formula; space group; system; theory; remark; substitution energy [eV]
BaPdAg2Ga4; R-3m; Ni substituting for Pd, 1 in 4; DFT (PBEsol); -; 0.68
ε-GaSe; -; Pb substituting for Se (site 2 of 2), site fraction 1/16; HSE06 hybrid DFT; doubtful: it includes the strain energy of another functional's geometry; 3.28
Ti4CuGaN2; P-6m2; Co substituting for Cu, 1 in 4; SevenNet-0 (machine-learned potential); -; 0.16
In6As5Sb; No. 2; Se substituting for As (site 2 of 3), site fraction 1/10; HSE06 hybrid DFT; doubtful: it includes the strain energy of another functional's geometry; -1.05
tetragonal scheelite BiVO4; -; Ag substituting for Bi, site fraction 1/4; vdW-DF-C09; -; 5.13
Pt2Ge; No. 157; Ru substituting for Pt (11-fold site), site fraction 1/18; optB88-vdW; doubtful: it includes the strain energy of another functional's geometry; 0.87
Zr6C5; No. 12; B substituting for C (site 1 of 3), site fraction 1/15; DFT (PBEsol); -; 1.21
Ba2Au5As3; C222; Pb substituting for Au (site 4 of 4), 1 in 15; optB88-vdW; doubtful: it includes the strain energy of another functional's geometry; 0.60